First-principles data

At the LAK level, PtRu (P4/mmm) shows a density of states within about 0.4 eV of the Fermi level of 1.377 states/eV per atom and an energy of mixing from Pt and Ru in the Fm-3m structure of 2.062 meV/atom.

At the vdW-DF-cx level, W3Te4 (P63/m) shows a density of states within about 0.4 eV of the Fermi level of 0.571 states/eV per atom.

According to LDA, F$_{5}$SSeSi (Cm) has a density of states within about 0.4 eV of the Fermi level of 0.155 states/eV per atom.

At the LAK level, Y2Mn2FeCoGe4 (C222) shows a density of states within about 0.4 eV of the Fermi level of 0.455 states/eV per atom, a spin polarisation near the Fermi level of -26.40 % and a largest spin moment on one atom of 3.613 μB.

According to LDA, Pt$_{3}$SSe$_{2}$Te$_{3}$ (R3) has a density of states within about 0.4 eV of the Fermi level of 0.334 states/eV per atom.

According to vdW-DF2, TiTe2 (Fd-3m) has a density of states within about 0.4 eV of the Fermi level of 0.663 states/eV per atom.

At the PBEsol level, Hf2Mo3VC6 (P3m1) shows a density of states within about 0.4 eV of the Fermi level of 0.441 states/eV per atom.

According to LDA+SOC, CuAu-I-type MnPt has a density of states within about 0.4 eV of the Fermi level of 0.708 states/eV per atom, a largest spin moment on one atom of 3.438 μB and a largest orbital moment on one atom, in size of 0.041 μB. In the lab, it shows an ordered moment of 4.3 μB (for Mn, neutron diffraction).